First-principles data

[r²SCAN+rVV10] WVSe2Te2 [P3m1]: density of states within about 0.2 eV of the Fermi level = 0.144 states/eV per atom, spin polarisation near the Fermi level = 26.16 %, largest spin moment on one atom = 1.125 μB
[PET-OMAD-S (machine-learned potential)] ullmannite-type BiIrTe: bulk modulus = 115 GPa